Computed values

We ran DFT-PBEsol on Ba6SiGeO10 in I-42m (biaxially strained by +1% in the (110) plane, cell otherwise fixed) and found that its mean electron mass is 0.47 m_e.
When an ultrathin sheet of yttrium trichloride (YCl3) (isotropic in-plane strain of +0.75%) is calculated with LDA (VWN), the mean electron mass is 2.31 m_e.
We ran DFT-PBEsol on TiIn3O6 in R3 (remark: without LO-TO splitting) and found that its top optical phonon is 531 cm-1.
We ran RPBE on CsGaRe2O6 in P4/mmm and found that its net moment is 0.03 μB/atom.
We ran PET-OMat-S (machine-learned potential) on RuRhCo2 in P3m1 and found that its bulk modulus is 216 GPa.
We ran HSE06@PBE on H2HgGeO4 in Pmc21 and found that its calculated band gap is 1.92 eV.
We ran HSE06@PBE on Sb2AsPO10 in C2 and found that its calculated band gap is 3.83 eV.
When CdFeF4 in P4/mmm is calculated with DFT-r2SCAN, the largest spin moment on one atom is 3.723 μB.